SevenNet-0 (machine-learned potential) run on HfSn3O8 (space group Pmmm), neutral Sn vacancy defect (site 3 of 3), 24-atom simulation cell, with respect to the elemental phases finished: formation energy = 11.41 eV
r2SCAN meta-GGA run on FeCo2NiB2 (space group Cm), neutral Fe vacancy defect, 36-atom simulation cell, with respect to the elemental phases (remark: doubtful: it includes the strain energy of another functional's geometry) finished: formation energy = 1.45 eV